First-principles data

With vdW-DF3-opt2, we obtain for a thin film exposing the (110) face of Ir2Co2NiAl5 (thickness ≈ 8 Å, indexed as {101} in the underlying tetragonal cell, Si substituted for the outermost Al) an electronic DOS in a window of about ±0.2 eV centered on the Fermi energy of 0.498 states/eV per atom.
Calculations on a (001)-oriented surface of tetragonal Rh5Pt4 [I4/mmm] (5.8 Å thin film) with r2SCAN (remark: doubtful) yield an electronic DOS in a window of about ±0.2 eV centered on the Fermi energy of 1.694 states/eV per atom.
With r2SCAN+SOC, we obtain for tetragonal La4CuZn [P4/mmm] an electronic DOS in a window of about ±0.2 eV centered on the Fermi energy of 1.169 states/eV per atom.
Calculations on a (110)-oriented surface of Heusler TiCo2Sn [Fm-3m] (8.5 Å thin film) with LDA yield an electronic DOS in a window of about ±0.2 eV centered on the Fermi energy of 0.919 states/eV per atom, a spin polarization ratio near the Fermi energy of -0.13 % and a largest local magnetic moment (spin contribution) of 0.091 μ_B.
Calculations on a (11-20)-oriented surface of hexagonal TiPdGe [P63mc] (6.3 Å thin film) with LDA yield an electronic DOS in a window of about ±0.2 eV centered on the Fermi energy of 0.981 states/eV per atom.
With rVV10, we obtain for orthorhombic AuAl [Pnma] an electronic DOS in a window of about ±0.2 eV centered on the Fermi energy of 0.245 states/eV per atom.
With HSE06, we obtain for a (010)-oriented surface of monoclinic Ta2W4Mo [Cm] (11.2 Å thin film) an electronic DOS in a window of about ±0.2 eV centered on the Fermi energy of 0.448 states/eV per atom.
Calculations on the (110) surface of Fe6CoPt2Ni [P4mm] (5.8 Å film) with PBEsol yield an electronic DOS in a window of about ±0.2 eV centered on the Fermi energy of 0.891 states/eV per atom and a largest local magnetic moment (spin contribution) of 3.189 μ_B.
Calculations on a (100)-oriented surface of tetragonal MoPtNi2 [I-4m2] (7.3 Å thin film) with HSE06 (remark: doubtful: the average over energy may be far from the value at the Fermi level itself, and can even change the other way) yield an electronic DOS in a window of about ±0.2 eV centered on the Fermi energy of 0.551 states/eV per atom.
With AM05, we obtain for a (110)-oriented surface of Heusler Ni2MnIn (6.3 Å thin film) an electronic DOS in a window of about ±0.2 eV centered on the Fermi energy of 0.674 states/eV per atom, a spin polarization ratio near the Fermi energy of -22.33 % and a largest local magnetic moment (spin contribution) of 3.901 μ_B.
With HSEsol, we obtain for the (100) surface of HfIrGe [Pnma] (6.5 Å film) an electronic DOS in a window of about ±0.2 eV centered on the Fermi energy of 0.319 states/eV per atom.
With r2SCAN, we obtain for the (110) surface of MgSc5Pt4 [P4/mmm] (9.4 Å film) (remark: doubtful) an electronic DOS in a window of about ±0.2 eV centered on the Fermi energy of 0.622 states/eV per atom.